CaCd₂P₂ (P3̄m1) (under biaxial strain of -1% in the (0001) plane) was studied in PBE+D3, where its harmonic average of the effective mass of holes over crystal directions equals 0.187 mₑ.
Ge₂ZrSnO₆ (P4/mmm) was studied in r2SCAN (remark: doubtful), where its harmonic average of the effective mass of holes over crystal directions equals 1.516 mₑ.
Within r2SCAN+rVV10, GeSn2SSe2 (P3m1) (remark: doubtful: the gap is so narrow that the bands may be inverted) is found to have a harmonic average of the effective mass of holes over crystal directions of 0.225 mₑ.
Ag₂CdSiSe₄ (I4̄) was studied in PBE+D3(BJ), where its harmonic average of the effective mass of holes over crystal directions equals 0.811 mₑ.
A sheet of SnO (+4.8% uniaxial strain along a shortest lattice vector) was studied in LDA, where its harmonic average of the effective mass of holes over crystal directions equals 2.141 mₑ and its total energy per atom referenced to zero strain equals -0.889 meV per atom.
Cd5MnSe2Te4 (Cm) was studied in PBE, where its harmonic average of the effective mass of holes over crystal directions equals 0.156 mₑ and its maximum local spin moment equals 4.234 μB.
CaZn₂O₃ (P3m1) was studied in LDA, where its harmonic average of the effective mass of holes over crystal directions equals 1.065 mₑ.
RbLuS₂ (R3̄m) was studied in LDA, where its harmonic average of the effective mass of holes over crystal directions equals 0.478 mₑ.
Within PBE+D3, InAlN2 (R3m) (+0.8% uniaxial strain along [0001]) is found to have a harmonic average of the effective mass of holes over crystal directions of 0.293 mₑ, a total energy per atom referenced to zero strain of 0.782 meV per atom and a longitudinal stress in uniaxial tension (+) or compression (−) of 2.385 GPa.
Within PW91, Ba₂NF (P3̄m1) (under biaxial strain of +1.5% in the (0001) plane) is found to have a harmonic average of the effective mass of holes over crystal directions of 2.554 mₑ.
Mg₂PCl (R3m) was studied in RPBE (remark: doubtful), where its harmonic average of the effective mass of holes over crystal directions equals 0.437 mₑ.
orthorhombic SiSe₂ (Ibam) was studied in rev-vdW-DF2, where its harmonic average of the effective mass of holes over crystal directions equals 1.216 mₑ.
hexagonal La₂O₃ (P3̄m1) (uniaxial [0001] strain of +2%) was studied in PBE (remark: doubtful), where its harmonic average of the effective mass of holes over crystal directions equals 1.843 mₑ.
Within vdW-DF-cx, ScCu₃Se₃ (R3̄) (under biaxial strain of +3% in the (0001) plane) is found to have a harmonic average of the effective mass of holes over crystal directions of 0.323 mₑ, a total energy per atom referenced to zero strain of 11.76 meV per atom and a half-trace of the in-plane stress tensor (compression negative) of 3.204 GPa.
ScGaAl2N4 (Pm) (-1.6% biaxial strain in the (001) plane) was studied in mBJ (remark: doubtful), where its harmonic average of the effective mass of holes over crystal directions equals 1.351 mₑ.
ordered Ga₀.₄Al₀.₆N (R3m) (shear strain of +4.5% between the [112̄0] and [11̄00] directions) was studied in PBEsol, where its harmonic average of the effective mass of holes over crystal directions equals 0.564 mₑ, its total energy per atom referenced to zero strain equals 9.131 meV per atom and its stress in shear equals 5.997 GPa.
HfSnO₄ (Cmmm) (under biaxial strain of +1.6% in the (100) plane) was studied in GLLB-SC, where its harmonic average of the effective mass of holes over crystal directions equals 2.497 mₑ.
CdZnTe2 (P3m1) was studied in PBEsol+D3, where its harmonic average of the effective mass of holes over crystal directions equals 0.202 mₑ, its Hill-averaged shear modulus GH equals 16.29 GPa, its Hill Young's modulus EH equals 44.22 GPa, its elastic stiffness c11 equals 72.49 GPa and its elastic stiffness c12 equals 42.12 GPa.
As measured, unstrained InP (F-43m) has a hole mass of 0.56 m_e (300 K). InP (uniaxial [111] strain of +1%) was studied in r2SCAN+rVV10, where its harmonic average of the effective mass of holes over crystal directions equals 0.168 mₑ.
Within r2SCAN, Mg₃Zn₃S₅Se (P3m1) (uniaxial [112̄0] strain of -2.25%) is found to have a harmonic average of the effective mass of holes over crystal directions of 0.476 mₑ, a total energy per atom referenced to zero strain of 2.740 meV per atom and a longitudinal stress in uniaxial tension (+) or compression (−) of -1.783 GPa.
Within PBE, omeiite (OsAs2) (Pnnm) (+1.5% biaxial strain in the (010) plane, other dimensions held) is found to have a harmonic average of the effective mass of holes over crystal directions of 1.104 mₑ, a total energy per atom referenced to zero strain of 9.149 meV per atom and a half-trace of the in-plane stress tensor (compression negative) of 5.592 GPa.
ZrGe₂N₄ (R3m) (uniaxial [0001] strain of +1.5%) was studied in PBEsol (remark: doubtful), where its harmonic average of the effective mass of holes over crystal directions equals 0.503 mₑ.
Within optB88-vdW, SbTaCl8 (Cmmm) (at 0.5 GPa) is found to have a harmonic average of the effective mass of holes over crystal directions of 1.117 mₑ.
InB₂N₂P (Amm2) was studied in LDA (remark: doubtful), where its harmonic average of the effective mass of holes over crystal directions equals 0.508 mₑ.
PbCdS2 (P3m1) (at 3 GPa) was studied in PBEsol (remark: doubtful), where its harmonic average of the effective mass of holes over crystal directions equals 0.600 mₑ.
Within revTPSS, cubic PbTiO3 (Pm-3m) is found to have a harmonic average of the effective mass of holes over crystal directions of 0.412 mₑ.
TiSi₂O₆ (C222) (under biaxial strain of -1.2% in the (100) plane) was studied in PBE, where its harmonic average of the effective mass of holes over crystal directions equals 2.009 mₑ.
HfZrO4 (P-4m2) was studied in LDA (remark: doubtful), where its harmonic average of the effective mass of holes over crystal directions equals 1.581 mₑ.
A sheet of Ge2SbScSe5 (+2% biaxial strain in its plane) was studied in PBEsol (remark: doubtful), where its harmonic average of the effective mass of holes over crystal directions equals 0.315 mₑ.
AlB₃P₄ (P4̄3m) was studied in PW91, where its harmonic average of the effective mass of holes over crystal directions equals 0.301 mₑ.
Cs₄RhCuC₄ (P3̄m1) (under biaxial strain of +3% in the (112̄0) plane) was studied in vdW-DF (remark: doubtful), where its harmonic average of the effective mass of holes over crystal directions equals 5.334 mₑ.
Within WC, ordered HfGe₀.₅Si₀.₅O₄ (I4̄) (remark: doubtful) is found to have a harmonic average of the effective mass of holes over crystal directions of 1.429 mₑ.